When H2O* → OH* + H* on EtCp-precovered Mo(110) (2.3 EtCp/nm²) (periodic surface cell of 1.75 square nanometres) is calculated with rev-vdW-DF2 (remark: this method missed its lab check on clean surfaces' barriers), the Ea from the adsorbed reactant is 0.22 eV and the Ea of the reverse step, with the products adsorbed apart as the reference is 1.80 eV.
When H2O* → OH* + H* on EtCp-precovered Rh(211) (1.7 EtCp/nm²) (periodic surface cell of 1.78 square nanometres) is calculated with RPBE//rev-vdW-DF2, the Ea from the adsorbed reactant is 0.91 eV and the Ea of the reverse step, with the products adsorbed apart as the reference is 1.28 eV.
When the reaction Al(CH3)3* → Al(CH3)2* + CH3* on Al-terminated γ-TiAl(110) precovered with 8.8 Cl per nm² (periodic surface cell of 1.37 square nanometres) is calculated with r2SCAN+rVV10//rev-vdW-DF2 (remark: the same calculation in rev-vdW-DF2 missed its lab check on clean surfaces' barriers; the surface itself rearranges; the layer rearranges into a lower form than its reference; an adsorbed state may be short-lived; the layer has a lower arrangement that the search missed; counts from the reactant's rearranged layer; the search may have missed a lower arrangement of the layer; may include a further rebuilding of the surface; the layer is metastable; the slab's lower magnetic state isn't used), the Ea from the adsorbed reactant is 0.59 eV.
When the reaction OH* → H* + O* on Ru/Si-terminated CsCl-type RuSi(110) precovered with 13.4 O per nm² (0.97 nm² cell) is calculated with r2SCAN+rVV10//rev-vdW-DF2 (remark: the same calculation in rev-vdW-DF2 missed its lab check on clean surfaces' barriers; the surface itself rearranges; the layer rearranges into a lower form than its reference; the layer has a lower arrangement that the search missed; the barrier may be too high, as the path starts above the reactants' lowest state; counts from the reactant's rearranged layer; the top may be too high, as its layer is in a higher form than the reactant's; may include a further rebuilding of the surface), the Ea from the adsorbed reactant is 1.86 eV.
We ran rev-vdW-DF2 on Ru(acac)3* → Ru(acac)2* + acac* on Al-precovered Ru(10-15) (5.9 Al/nm²) (1.69 nm² cell, acac: acetylacetonate) (remark: this method missed its lab check on clean surfaces' barriers; a lower path, on which other bonds change too, may exist) and found that its Ea from the adsorbed reactant is 1.52 eV and its transition-state energy relative to the gas-phase reactant is -1.32 eV.
When the reaction CH3OH* → CH3* + OH* on Ir(211) precovered with 1.6 hfac per nm² (1.82 nm² cell, hfac: hexafluoroacetylacetonate) is calculated with optB88-vdW//rev-vdW-DF2 (remark: the same calculation in rev-vdW-DF2 missed its lab check on clean surfaces' barriers), the Ea from the adsorbed reactant is 1.65 eV and the Ea of the reverse step, with the products adsorbed apart as the reference is 2.20 eV.
When the reaction Cu(Cp)* → Cu* + (Cp)* on Cu(111) is calculated with optB88-vdW//rev-vdW-DF2 (remark: the same calculation in rev-vdW-DF2 missed its lab check), the Ea from the adsorbed reactant is 0.52 eV.
When the decomposition of surface-bound CHCCHCHC to surface-bound CCHCHC and CH on aluminum-terminated Ni2Al3(10-11) is calculated with optB88-vdW//rev-vdW-DF2 (remark: the same calculation in rev-vdW-DF2 missed its lab check), the Ea from the adsorbed reactant is 1.40 eV.
We ran rev-vdW-DF2 on the reaction Al(acac)* → Al* + acac* on Al-terminated NiAl(100) (acac: acetylacetonate) (remark: this method missed its lab check; DFT didn't follow the whole path) and found that its Ea from the adsorbed reactant is 0.39 eV.
We ran RPBE//rev-vdW-DF2 on the decomposition of PH3* into PH2* and H* over the Mo/Si-terminated (110) facet of MoSi2 in its tetragonal phase and found that its Ea from the adsorbed reactant is 0.83 eV and its transition-state energy relative to the gas-phase reactant is -0.17 eV.
When Si2Cl6* → 2 SiCl3* on Si-terminated CoSi2(111) with 1.8 PF3/nm² preadsorbed (periodic surface cell of 1.12 square nanometres) is calculated with RPBE//rev-vdW-DF2 (remark: a lower path, on which other bonds change too, may exist; only an estimate, as no saddle converged; the reactant is unbound in this method, so this means little), the Ea from the adsorbed reactant is 3.27 eV.
We ran rev-vdW-DF2 on CH3NH2* dissociating to CH3* + NH2* on Al/Cu-terminated η2 CuAl(001) in the b < c < a axis convention (remark: this method missed its lab check) and found that its Ea from the adsorbed reactant is 1.87 eV and its transition-state energy relative to the gas-phase reactant is 0.52 eV.
We ran optB88-vdW//rev-vdW-DF2 on CH2OH* dissociating to CHOH* + H* on Al/Cu-terminated θ-CuAl2(101) (remark: the same calculation in rev-vdW-DF2 missed its lab check) and found that its Ea from the adsorbed reactant is 1.43 eV.
When the dissociation of adsorbed CoCl2 into adsorbed CoCl and Cl on CH3CH(CH2)CH3-precovered Al/Co-terminated CoAl(110) (3.3 CH3CH(CH2)CH3/nm²) (periodic surface cell of 0.91 square nanometres) is calculated with RPBE//rev-vdW-DF2 (remark: the saddle has no imaginary mode on a rigid slab; the barrier may be too low, as DFT didn't follow the whole path), the Ea from the adsorbed reactant is 0.09 eV, the Ea of the reverse step, with the products adsorbed apart as the reference is 1.31 eV and the transition-state energy relative to the gas-phase reactant is -1.39 eV.
When the reaction Hf(NH2)Cp2Cl* → HfCp2Cl* + NH2* on Hf/N-terminated HfN(100) is calculated with optB88-vdW//rev-vdW-DF2 (remark: the same calculation in rev-vdW-DF2 missed its lab check), the Ea from the adsorbed reactant is 0.81 eV.
We ran RPBE//rev-vdW-DF2 on the reaction (MeCp)* → cyclo[C(CH2)CHCHCHCH]* + H* on Al-terminated D023-ZrAl3(110) and found that its Ea from the adsorbed reactant is 1.47 eV.
We ran RPBE//rev-vdW-DF2 on the reaction Al(CH3CH(CH2)CH3)3* → Al(CH3CH(CH2)CH3)2* + CH3CH(CH2)CH3* on Al/Sc-terminated Al3Sc(111) precovered with 2.0 (MeCp) per nm² (periodic surface cell of 2.03 square nanometres) (remark: the surface itself rearranges; the reactant is unbound in this method, so this means little) and found that its Ea from the adsorbed reactant is 0.39 eV.
We ran optB88-vdW//rev-vdW-DF2 on F loss from AlF3* to give AlF2* and F* on the Al-terminated (110) facet of Al3Ta already carrying 8.6 C adatoms per nm² (periodic surface cell of 1.4 square nanometres) (remark: the same calculation in rev-vdW-DF2 missed its lab check on clean surfaces' barriers; the surface itself rearranges; the layer rearranges into a lower form than its reference; the layer has a lower arrangement that the search missed; counts from the reactant's rearranged layer; the top may be too high, as its layer is in a higher form than the reactant's; may include a further rebuilding of the surface) and found that its Ea from the adsorbed reactant is 0.59 eV.
When Si3H8* → SiH3SiH2SiH2* + H* on δ-Ni2Si(100) (b < a < c), Ni-terminated, 5.7 Cl nm⁻² precoverage (periodic surface cell of 1.05 square nanometres) is calculated with optB88-vdW//rev-vdW-DF2 (remark: the same calculation in rev-vdW-DF2 missed its lab check on clean surfaces' barriers; an adsorbed state may be short-lived; it may split as it lands), the Ea from the adsorbed reactant is 0.32 eV.
We ran rev-vdW-DF2 on CHCHCCHCH2CHC* → CCHCH2CHCCHC* + H* on Pt(111) (remark: this method missed its lab check) and found that its Ea from the adsorbed reactant is 0.85 eV.
We ran r2SCAN+rVV10//rev-vdW-DF2 on the surface reaction CH3N_ads → CH3_ads + N_ads on RuAl(110), Al/Ru termination (remark: the same calculation in rev-vdW-DF2 missed its lab check; the slab's lower magnetic state isn't used) and found that its Ea from the adsorbed reactant is 1.58 eV.
When the reaction Pt(CH3)3(Cp)* → Pt(CH2)(CH3)2(Cp)* + H* on Si-terminated PtSi(011) (axes b < a < c) precovered with 15.8 Si per nm² (periodic surface cell of 1.58 square nanometres) is calculated with rev-vdW-DF2 (remark: this method missed its lab check on clean surfaces' barriers; the search may have missed a lower arrangement of the layer), the Ea from the adsorbed reactant is 1.80 eV and the transition-state energy relative to the gas-phase reactant is 1.16 eV.
We ran RPBE//rev-vdW-DF2 on Ti(CH2)(CH3)* → Ti(CH3)* + CH2* on Si/Ti-terminated Ti5Si3(0001) (remark: the program warned about an electronic state) and found that its Ea from the adsorbed reactant is 0.11 eV.
We ran rev-vdW-DF2 on CO2* ⟶ CO* + O* on the Si-terminated ZrSi2(021) surface (c < a < b) (remark: this method missed its lab check) and found that its Ea from the adsorbed reactant is 0.36 eV and its transition-state energy relative to the gas-phase reactant is -0.43 eV.